DFT results

Formula & Symmetry & Case & Method & Remark & Result \\
\hline
amorphous indium gallium zinc oxide with an atomic ratio of In:Ga:Zn = 2:2:1 & - & O atom (neighbours Ga at 1.83 Å (which has 4 O), In at 2.24 Å (6 O), In at 2.24 Å (6 O)), defect-free, quenched sample 2 & LAK ΔSCF on r²SCAN geometries & not checked against measurements; a learned potential made the glass & O 1s core-level shift (CLS) from the mean O binding energy in the pristine film 0.03 eV \\
monoclinic HfO$_{2}$(010) sandwiched between TiN(001) electrodes with an excess of 3.7 O atoms/nm² & - & O atom (bonded to 1 Ti at 1.92 Å and 3 Hf at 2.19 to 2.43 Å; bonded to the added Ti; 4.2 Å into the monoclinic HfO2(010) from the electrode's outer plane) at Ti on Hf's site (3.2 Å into the monoclinic HfO2(010) from the electrode's outer plane) in a stack & LAK ΔSCF on r²SCAN geometries & atoms' shifts narrowly missed their lab check; one small model of the interface; the shift's zero is unsure by a few tenths of an eV & ΔE$_{B}$(O 1s) with respect to the mean E$_{B}$ 3 to 5.5 Å from the metal in monoclinic HfO$_{2}$(010) without the defect 0.31 eV \\
SiO$_{2}$/Si$_{0.75}$Ge$_{0.25}$(110) strained to Si & - & O atom (bonded to 2 Si at 1.61 to 1.71 Å with an angle of 130°; 2.7 Å from the defect's centre; 1.4 Å into the amorphous SiO2 from the interface) at interstitial H (charge -1; at the interface) in a stack & HSE06 ΔSCF & atoms' shifts narrowly missed their lab check; one small model of the interface & O 1s XPS peak shift toward higher binding energy from the average position inside the amorphous SiO$_{2}$ before the defect is introduced -1.81 eV \\
amorphous InGaZnO4 & - & O atom (neighbours In at 2.06 Å (which has 4 O), Zn at 2.16 Å (5 O), In at 2.21 Å (6 O), In at 2.24 Å (6 O)), defect-free, quenched sample 8 & LAK ΔSCF on r²SCAN geometries & not checked against measurements; a learned potential made the glass & O 1s core-level shift (CLS) from the mean O binding energy in the pristine film -0.50 eV \\
amorphous Ga2O3 & - & O atom (of those within 4 Å) whose 1s level changes most at an O vacancy holding two H (charge 0) & LAK ΔSCF on r²SCAN geometries & not checked against measurements; a learned potential made the glass & average O 1s binding energy shift of 4 sites with respect to the O average in the defect-free film 0.13 eV; O 1s core-level binding energy shift relative to the O average in the defect-free film (minimum over 4 sites) -0.58 eV; O 1s BE shift vs. the defect-free film's O mean (highest of 4 sites) 0.97 eV; 1σ scatter in ΔE$_{B}$(O 1s) over 4 sites 0.66 eV \\
bare (111)-oriented iridium surface & - & O atom (bonded to H and C, and to Ir of the surface; donating an H bond to O) of intact adsorbed acetylacetone (enol), coverage 0.98 per nm² & RPBE ΔSCF on r²SCAN+rVV10 geometries & not checked against measurements & core-level O 1s binding-energy shift (relative to O bonded to H and C in gaseous Hacac, after adding the adsorbate-free surface's work function) -1.14 eV \\
amorphous In-Ga-Zn oxide (In:Ga:Zn = 1:1:2) & - & O atom (neighbours Ga at 1.84 Å (which has 4 O), Zn at 1.91 Å (4 O), In at 2.12 Å (5 O)), defect-free, quenched sample 3 & LAK ΔSCF on r²SCAN geometries & not checked against measurements; a learned potential made the glass & O 1s core-level shift (CLS) from the mean O binding energy in the pristine film -0.65 eV \\
a-Al$_{2}$O$_{3}$ (7.2 F/nm²) & - & O atom (bonded to H and C, and to Al of the surface) of intact adsorbed EtOH, coverage 0.90 per nm² & r²SCAN ΔSCF on r²SCAN+rVV10 geometries & not checked against measurements; one small patch, and a learned potential made the glass; the surface is metastable, as it has a lower form & core-level O 1s binding-energy shift (relative to O bonded to H and C in gaseous EtOH) 2.31 eV; initial-state part of the O 1s shift (relative to O bonded to H and C in gaseous EtOH) 3.46 eV; final-state (screening) part of the O 1s shift (relative to O bonded to H and C in gaseous EtOH) -1.15 eV \\
a-InZnO (In:Zn = 1:5) & - & O atom (neighbours Zn at 2.03 Å (which has 3 O), Zn at 2.03 Å (5 O), Zn at 2.05 Å (4 O), Zn at 2.10 Å (4 O), Zn at 2.23 Å (5 O); 2.54 Å from the defect) at interstitial H (charge -1; as H on metal; nearest metals Zn at 1.6 Å, Zn at 1.7 Å, Zn at 2.4 Å, Zn at 2.6 Å and Zn at 3.1 Å) & HSE06 ΔSCF on r²SCAN geometries & not checked against measurements; a learned potential made the glass; usually not the lowest form at this charge; without the cell's charged background, about 0.2 eV higher per unit of positive charge & O 1s core-level shift (CLS) from the mean O binding energy in the pristine film -0.50 eV \\
HfO2/SiO2 on Si(001) (model 2) & - & O atom (bonded to 2 Si at 1.68 to 1.70 Å and 1 Hf at 2.38 Å; 1.6 Å into the amorphous SiO2 from the SiO2/HfO2 interface nearest the channel's lower face) in a stack & PBEsol ΔSCF on HSE06 geometries & atoms' shifts narrowly missed their lab check; one small model of the interface & ΔE$_{B}$(O 1s) relative to the average inside the amorphous SiO$_{2}$ on the upper channel face 0.59 eV; initial-state (IS) core-level shift ΔE$_{IS}$ of O 1s, with the mean binding energy inside the amorphous SiO$_{2}$ on the channel's top face taken as zero 0.79 eV; final-state shift ΔE$_{final}$(O 1s) from the mean line inside the a-SiO$_{2}$ on the upper channel surface -0.20 eV \\
bare C54-TiSi2(001) & - & O atom (in ClMoO2; bonded to Mo, and to Si and Ti of the surface) of reacted MoO2Cl2 (split into ClMoO2 (on Si and Ti) and Cl (on Ti)), coverage 0.64 per nm² & PBEsol ΔSCF on r²SCAN+rVV10 geometries & not checked against measurements; the thin slab distorts; the surface is metastable, as it has a lower form; other products may be lower & chemical shift of the oxygen 1s binding energy relative to oxygen bonded to molybdenum in MoO$_{2}$Cl$_{2}$ vapour, corrected by adding the work function of the adsorbate-free surface -3.91 eV \\
amorphous indium gallium zinc oxide with an atomic ratio of In:Ga:Zn = 4:1:1 & - & O atom (neighbours Ga at 1.94 Å (which has 4 O), Ga at 1.98 Å (3 O), In at 2.23 Å (6 O), In at 2.41 Å (5 O); 1.71 Å from the defect) at an O vacancy (charge 0; the missing O was bonded to 1 In and 2 Ga; nearest metals Ga at 1.4 Å, In at 1.9 Å, Ga at 2.0 Å, In at 3.5 Å and In at 3.6 Å) & r²SCAN ΔSCF & not checked against measurements; a learned potential made the glass & O 1s core-level shift (CLS) from the mean O binding energy in the pristine film 0.82 eV \\
hexagonal La$_{2}$O$_{3}$ & P$\bar{3}$m1 & La monovacancy next to a H interstitial, charge -2, atom: O with 3 La at 2.29 to 2.33 Å, 2.5 Å from the defect & PBEsol ΔSCF on r²SCAN geometries & such values missed their lab check & oxygen 1s core-electron binding energy minus its value at the same site in the defect-free lattice -0.61 eV; O 1s core-level shift with respect to the site-averaged pristine bulk value -0.48 eV \\
amorphous SiO$_{2}$ with 4.1 Si-CH$_{3}$ groups/nm² & - & O atom (in CH2O2; bonded to H and C) of reacted HCOOH (turned into C2H5O2 (with CH3 from the slab, on Si)), coverage 0.69 per nm² & r²SCAN ΔSCF on r²SCAN+rVV10 geometries & not checked against measurements; one small patch, and a learned potential made the glass; other products may be lower & O 1s core-level shift (CLS) from the O with H and C as bonded neighbors in an isolated HCOOH molecule -2.56 eV; initial-state part of the O 1s shift (relative to O bonded to H and C in gaseous HCOOH) -1.37 eV; final-state (screening) part of the O 1s shift (relative to O bonded to H and C in gaseous HCOOH) -1.19 eV \\
nitrided Si(110)/SiO$_{2}$ stack & - & O atom (bonded to 2 Si at 1.61 to 1.64 Å with an angle of 161°; 3.1 Å from the defect's centre; 0.7 Å into the amorphous SiO2 from the interface) at a Si dangling bond (backed by three Si, a centre of the Pb family) (charge 0; spin moment 1 μB; 0.8 Å into the Si from the interface) in a stack & r²SCAN ΔSCF on HSE06 geometries & atoms' shifts narrowly missed their lab check; one small model of the interface; the mean of any spin-split line & ΔE$_{B}$(O 1s) relative to the same atom in the defect-free system -0.01 eV \\
amorphous In-Ga-Zn oxide (In:Ga:Zn = 4:2:3) & - & O atom (of a hydroxyl; neighbours In at 2.24 Å (which has 5 O), In at 2.26 Å (6 O), In at 2.32 Å (6 O); H at 0.984 Å; 0.98 Å from the defect) at interstitial H (charge -1; as a hydroxyl; nearest metals In at 2.3 Å, Zn at 2.5 Å, In at 2.6 Å, Zn at 2.8 Å and In at 2.9 Å) & r²SCAN ΔSCF & a learned potential made the glass; metals trap two of the electrons, and in HSE06 such forms are almost never as stable as charge +1; includes a lasting rearrangement of the glass; without the cell's charged background, about 0.2 eV higher per unit of positive charge & O 1s core-level shift (CLS) from the mean O binding energy in the pristine film 1.15 eV \\
amorphous indium gallium zinc oxide with an atomic ratio of In:Ga:Zn = 10:1:1 & - & O atom (neighbours In at 2.09 Å (which has 5 O), In at 2.10 Å (5 O), In at 2.21 Å (6 O); 2.7 Å from the defect) at an O vacancy holding one H (charge +1; as H on metal; the missing O was bonded to 3 In and 1 Zn; nearest metals In at 2.1 Å, In at 2.2 Å, Zn at 2.4 Å, In at 2.8 Å and In at 3.4 Å) & LAK ΔSCF on r²SCAN geometries & not checked against measurements; a learned potential made the glass; without the cell's charged background, about 0.2 eV higher per unit of positive charge & O 1s core-level shift (CLS) from the mean O binding energy in the pristine film -0.20 eV \\
cubic GaAs & - & O-for-As substitution next to a Si-for-As substitution, charge 0, atom: O with 3 Ga at 2.02 Å, part of the defect & r²SCAN ΔSCF & such values missed their lab check; one k-point can split like atoms by about 0.3 eV & O 1s core-level binding energy shift relative to substitutional O on the As site in charge state +1 -0.20 eV; O 1s initial-state CLS vs. O_As (q = +1) -0.21 eV; core-hole screening contribution to the O 1s binding-energy shift with respect to substitutional O_As with charge +1 0.01 eV \\
hydroxylated monoclinic HfO2(-111), with 2.3 terminal OH and 2.3 bridging OH per nm² & - & O atom (in C6H15O3Si; bonded to C and Si, and to Hf of the surface; one of 2 alike) of the adsorbed product of the step O-H* + Si(OEt)4 → O-Si(OEt)3* + EtOH, coverage 0.76 per nm² & r²SCAN ΔSCF on r²SCAN+rVV10 geometries & not checked against measurements; the product may have lower forms & O 1s BE shift from O bonded to C and Si in TEOS vapor -0.35 eV; initial-state part of the O 1s shift (relative to O bonded to C and Si in gaseous Si(OEt)4) 1.11 eV; final-state (screening) part of the O 1s shift (relative to O bonded to C and Si in gaseous Si(OEt)4) -1.46 eV \\
amorphous indium gallium zinc oxide with an atomic ratio of In:Ga:Zn = 2:1:2 & - & O atom (neighbours Ga at 1.81 Å (which has 4 O), In at 2.11 Å (5 O), In at 2.16 Å (5 O); 2.63 Å from the defect) at interstitial H (charge -1; as H on metal; nearest metals In at 1.8 Å, In at 2.0 Å, In at 3.0 Å, Ga at 3.0 Å and Zn at 3.2 Å) & r²SCAN ΔSCF & not checked against measurements; a learned potential made the glass; usually not the lowest form at this charge; without the cell's charged background, about 0.2 eV higher per unit of positive charge & O 1s core-level shift (CLS) from the mean O binding energy in the pristine film -0.11 eV \\
o-phase HfO$_{2}$(100) on an amorphous Al$_{2}$O$_{3}$ layer & - & O atom (bonded to 3 Hf at 2.04 to 2.15 Å; 5.8 Å into the orthorhombic HfO2 from the interface) in a stack & r²SCAN ΔSCF on HSE06 geometries & atoms' shifts narrowly missed their lab check; one small model of the interface & O 1s core-level shift relative to the mean binding energy inside orthorhombic HfO$_{2}$ -0.14 eV \\
La$_{2}$O$_{3}$ on SiO$_{2}$ (both amorphous) & - & O atom (bonded to 2 Si at 1.59 to 1.60 Å with an angle of 147°; 6.4 Å into the amorphous SiO2 from the interface) in a stack & HSE06 ΔSCF & atoms' shifts narrowly missed their lab check; one small model of the interface; includes this model's interface dipole & O 1s core-electron binding energy shift (ΔCEBE), with the a-La$_{2}$O$_{3}$ interior average set to zero 3.88 eV \\
monoclinic HfO2(001) on amorphous SiO2 & - & O atom (bonded to 3 Hf at 2.02 to 2.09 Å; 2.9 Å from the defect's centre; 3.2 Å into the monoclinic HfO2 from the interface) at an O vacancy with added 2 H (charge -2; 1.2 Å into the monoclinic HfO2 from the interface) in a stack & HSE06 ΔSCF & atoms' shifts narrowly missed their lab check; one small model of the interface & ΔE$_{B}$(O 1s) relative to the average inside defect-free monoclinic HfO$_{2}$ -0.51 eV \\
amorphous indium gallium zinc oxide with an atomic ratio of In:Ga:Zn = 1:3:2 & - & O atom (neighbours Ga at 1.93 Å (which has 4 O), Ga at 1.96 Å (3 O), Ga at 2.01 Å (4 O), In at 2.41 Å (5 O); 2.36 Å from the defect) at an O vacancy (charge 0; the missing O was bonded to 3 Ga; nearest metals Ga at 1.4 Å, Ga at 1.7 Å, Ga at 2.1 Å, Ga at 3.5 Å and Ga at 3.5 Å) & r²SCAN ΔSCF & not checked against measurements; a learned potential made the glass & O 1s core-level shift (CLS) from the mean O binding energy in the pristine film 0.83 eV \\